| Crystal | Space group | Case | Functional | Remark | Result | lab value |
|---|---|---|---|---|---|---|
| tetragonal Al$_{4}$Ca$_{2}$Ga$_{3}$In | #115 | neutral aluminum on the gallium site (Al$_\text{Ga}$) (4-fold site), 40-site supercell, all Δμ = 0 relative to the elemental phases | PET-OMat-S (machine-learned potential) | - | E$_{f}$ 0.2 eV | - |
| trigonal Ba$_{3}$Cu$_{2}$O$_{9}$Ru | #164 | neutral vacant oxygen site (Va$_\text{O}$) (next to 2 Cu), 30-atom supercell | r2SCAN+D3(BJ)-ATM | - | density of states within about 0.4 eV of the Fermi energy 0.414 states/eV per atom; spin polarization near the Fermi level 53.59 %; total spin moment per cell 3.827 μB; max. atomic spin moment m$_{s}$ 1.122 μB | - |
| monoclinic GaNiPt | #12 | - | MACE-MPA-0 (machine-learned potential) | - | E$_{form}$ -0.5 eV per atom | - |
| monoclinic Ba$_{3}$P$_{4}$Zn$_{2}$ | #12 | (010) surface, film thickness 8.6 Å | r2SCAN+D3(BJ)-ATM | - | surface energy γ 0.9 J/m2 | - |
| PbClBr | Pnma | Bi substituting for Pb, 1 in 8 | r2SCAN | - | total spin moment per cell 1 μB; max. atomic spin moment m$_{s}$ 0.435 μB | - |
| hexagonal As$_{2}$La$_{2}$Rh | #194 | (11$\bar{2}$0) surface, film thickness 8.5 Å | HSE12 | - | computed band-gap energy 0.0 eV | - |
| YPdAl | Pnma | (001) surface, 11.5 Å film | MS1 | - | work function 3.2 eV | - |
| orthorhombic As$_{2}$NiRb$_{2}$ | #63 | (100) surface, film thickness 6.8 Å | HISS | - | IP 2.6 eV | - |
| tetragonal Li$_{6}$S$_{2}$Se | #139 | (101) surface, film thickness 7.9 Å | HSE06 | - | computed band-gap energy 4.3 eV | - |
| tetragonal CaGeIr$_{2}$Si | #129 | (100) surface, film thickness 8.3 Å | r2SCAN | - | average nearest-neighbor distance ⟨d$_{NN}$⟩ 2.524 Å; film thickness (nucleus to nucleus) 6.711 Å; closest atom–atom distance 2.342 Å | - |
| double perovskite calcium magnesium tungstate | - | (010) surface, film thickness 5.6 Å | HSE06 | - | surface energy γ 1.2 J/m2 | - |
| InGa3Al3P7 | R3m | neutral P vacancy (site 3 of 7), 42-atom cell | PBEsol | doubtful: it relaxed to a cell whose proportions differ from the given one's by over 8% | total spin moment per cell 0.624 μB; max. atomic spin moment m$_{s}$ 0.052 μB | - |
| orthorhombic AgLa$_{2}$Mg$_{4}$Pt | #38 | (010) surface, film thickness 8.8 Å | HSE06 | doubtful: it includes the strain energy of another functional's geometry | surface energy γ 0.9 J/m2 | - |
| Cu10Sn3 | P63/m | Cd substituting for Sn, 1 in 6 | SOGGA | doubtful: it includes the strain energy of another functional's geometry | substitutional energy 0.2 eV | - |
| cubic GaNb$_{6}$Pd | #200 | substitutional indium impurity at the gallium site (In$_\text{Ga}$), 1-in-4 replacement | HSE12s | - | density of states within about 0.4 eV of the Fermi energy 0.998 states/eV per atom | - |
| monoclinic Ag$_{2}$GeSTe$_{2}$ | #8 | substitutional mercury impurity at the silver site (Hg$_\text{Ag}$), 1-in-12 replacement | HSE06 | - | substitutional energy 0.4 eV | - |
| monoclinic ZrGeO$_{4}$ (zirconium orthogermanate) | #15 | substitutional iridium impurity at the germanium site (Ir$_\text{Ge}$), 1-in-4 replacement | DD-r2SCANH | - | computed largest gap near E$_{F}$ 2.535 eV; computed energy gap between occupied and unoccupied states 2.535 eV; total spin moment per cell 1 μB; max. atomic spin moment m$_{s}$ 0.720 μB | - |
| tetragonal AlCuPt$_{2}$ | #123 | substitutional germanium impurity at the copper site (Ge$_\text{Cu}$), 1-in-8 replacement | HSE06 | - | substitutional energy 0.2 eV | - |
| Ga3Al2Sb5 | C2 | (100) surface, 4.8 Å film | r2SCAN | - | electron affinity χ 4.5 eV | - |
| Ba2La2CuAgO8 | Amm2 | - | r2SCAN | - | E$_{form}$ -2.3 eV per atom | - |
| tetragonal AgGeMg$_{2}$Te$_{4}$ | #121 | neutral magnesium self-interstitial (Mg$_\text{i}$), 32-atom supercell | r2SCAN+D3(BJ) | - | density of states within about 0.4 eV of the Fermi energy 0.158 states/eV per atom | - |
| orthorhombic Mo$_{3}$NbW$_{2}$ | #65 | (100) surface, film thickness 9.0 Å | r2SCAN | - | surface energy γ 3.1 J/m2 | - |
| B2 cobalt monosilicide | - | substitutional lithium impurity at the silicon site (Li$_\text{Si}$), 1-in-16 replacement | r2SCAN | - | lattice parameter a 2.752 Å; ⟨d⟩ from the doped site to its 8 NNs 2.447 Å; ΔV/V (per-atom volumes) -1.152 % | - |
| monoclinic MoNbSe$_{4}$ | #12 | - | rVV10 | - | computed band-gap energy 0.0 eV | - |
| Ba2Au3Cu | Fmmm | neutral Au vacancy (site 2 of 2), 36-atom cell | r2SCAN | - | density of states within about 0.4 eV of the Fermi energy 0.393 states/eV per atom | - |
| monoclinic Ni$_{3}$Pt$_{2}$Si$_{2}$ | #12 | - | HSE06 | - | density of states within about 0.4 eV of the Fermi energy 0.311 states/eV per atom | - |
| orthorhombic GaF$_{3}$ (gallium trifluoride) | #63 | neutral vacant fluorine site (Va$_\text{F}$) (site 4 of 4), 24-atom supercell | r2SCAN | - | total spin moment per cell 1 μB; max. atomic spin moment m$_{s}$ 0.162 μB | - |
| tetragonal AtBaH | #129 | neutral vacant barium site (Va$_\text{Ba}$), 24-atom supercell | r2SCAN | - | average outward movement of the atoms coordinating the defect site 0.396 Å; maximum host-atom displacement 0.396 Å | - |
| monoclinic Cd$_{4}$HgSeTe$_{4}$ | #8 | (010) surface, film thickness 6.8 Å | HSE06 | - | computed band-gap energy 2.1 eV | - |
| B$_{4}$CaNb | - | (11$\bar{2}$0) slab, roughly 8 Å in thickness, outermost Ca sites occupied by Ba | TASK | - | density of states within about 0.2 eV of the Fermi energy 0.307 states/eV per atom | - |
| tetragonal NaAlH$_{4}$ (sodium aluminium hydride) | #88 | - | HSE06 | - | E$_{form}$ -0.2 eV per atom | formation enthalpy -27 kcal/mol (298 K) |
| tetragonal BaO2 | I4/mmm | (100) surface, 3.8 Å film | PBEsol | - | surface energy γ 0.7 J/m2 | - |